{"compound": "an O vacancy with added 2 H near the interface of SiO2 on Si0.5Ge0.5(001) strained to Si", "system": "0.3 Å into the Si0.5Ge0.5 from interface 1", "method": "HISS", "remark": "one site in one model; shallow levels aren't counted", "stable charge across the gap of Si0.5Ge0.5 [e]": 0.00}